Computed values

rhombohedral BiGaSnTe [R3m], freestanding sheet, 1L nanosheet by r2SCAN+D3(BJ) → calculated minimum direct band gap 0.462 eV
hexagonal ScCo2 [P63/mmc], (10-10) surface plane, 12.4 Å thick layer by r²SCAN → surface energy γ 1.9 J m⁻²